Q: What does HSE06 give for AtOTl₃ (P6₃/mmc, hexagonal)?
A: The formation energy is -0.65 eV per atom.

Task: estimate the LDA result for As₂Bi₆SbSn₃ (C2/m, monoclinic) (remark: doubtful: it includes the strain energy of another functional's geometry).
Answer: formation energy 0.06 eV per atom